First-principles data

GGA-PBEsol gives NaK₂As [F-43m] an elastic stiffness coefficient c44 of 8.65 GPa, an isotropic Poisson ratio (VRH) of 0.321, an aggregate compressional wave velocity VP of 3.348 km/s, a polycrystalline shear wave velocity of 1.718 km/s and a ΘD (elastic) of 187.9 K.
rev-vdW-DF2 predicts that Sn₂CdZnP₂As₂ [C2] (remark: doubtful: it includes the strain energy of another functional's geometry) has a formation energy from the elements of -0.11 eV atom⁻¹.
r²SCAN gives Al₃PtTaTi [Amm2] an average volume per atom of 15.6 Å^3/atom.
B1WC predicts that In₅P₄As [I-4m2] has a computed Eg of 0.97 eV.
GGA-PBEsol predicts that PdFeMn [I4mm] (remark: not the ground state) has a bulk modulus of 163 GPa.
AM05 gives TiZr₄HfN₆ [P4mm] a near-Fermi-level density of states (DOS, window half-width ≈ 0.4 eV) of 0.355 states/eV per atom.
BEEF-vdW gives Cd₂KRbP₂ [P-3m1] a lowest Γ-point phonon frequency excluding acoustic modes (imaginary reported as negative) of 46.78 1/cm.
TPSS gives palladium (Pd) [Fm-3m] a computed Eg of 0.00 eV. Experiment gives it a band gap of 0 eV (a metal, no gap).
HSE predicts that TaNbAsP [Pmm2] has an average volume per atom of 16.4 Å^3/atom.
r²SCAN gives Pt2B [Fm-3m] a formation energy from the elements of -0.23 eV atom⁻¹.
r²SCAN predicts that KLiO [Cmce] has an average volume per atom of 14.5 Å^3/atom.
GGA-PBEsol gives SnPt₂Ti₂Si [P-4m2] a bulk modulus of 165 GPa.